formula	space group	case	theory	remark	result
TiN(001)/monoclinic HfO2(010)/TiN(001) capacitor	-	added Si atom (bonded to 4 O at 1.61 to 1.68 Å; 3.1 Å into the monoclinic HfO2(010) from the electrode's outer plane) at Si on Hf's site (3.1 Å into the monoclinic HfO2(010) from the electrode's outer plane) in a stack	r²SCAN	one small model of the interface; the stack has a lower, rebuilt form; includes a wider rearrangement of the stack	Bader partial charge q of silicon (ground state) 3.32 e; electron gain on the core-hole atom in bands within about 1 eV of the Fermi level 0.02
pristine (0001) facet of β-phase Si3N4	-	Si atom (bonded to 4 F, and to N of the surface) of intact adsorbed SiF4, surface concentration Γ = 0.67 nm⁻²	r2SCAN on r2SCAN+rVV10 geometries	the surface is metastable, as it has a lower form; partly dissociated, with a bond stretched by over 18%; at best metastable, as a reacted form is lower	ground-state partial charge on Si from Bader analysis 3.22 e; net Bader charge of the core-ionized silicon atom, core-hole charge included 3.25 e; Bader electron gain ΔN of the adsorbate in response to core ionization (overestimates the transferred charge) 0.55
amorphous HfO2 with 6.7 OH per nm²	-	Si atom (bonded to 3 Cl and Si) of intact adsorbed Si2Cl6, coverage 0.84 per nm²	r2SCAN on r2SCAN+rVV10 geometries	one small patch, and a learned potential made the glass; at best metastable, as a reacted form is lower	ground-state partial charge on Si from Bader analysis 1.91 e; net Bader charge of the core-ionized silicon atom, core-hole charge included 1.37 e; Bader electron gain ΔN of the adsorbate in response to core ionization (overestimates the transferred charge) 0.13
4H-SiC	P63mc	C on Si's site next to N on C's site, 4H polytype, charge -1, on the Si site with 4 C at 1.88 to 1.89 Å and the C site with 4 Si at 1.88 to 1.90 Å, atom: Si with 1 N at 1.77 Å and 3 C at 1.88 to 1.89 Å, 1.8 Å from the defect	r²SCAN	-	ground-state q_Bader(Si) 2.81 e; Si Bader charge variation ΔQ with respect to the perfect lattice 0.08 e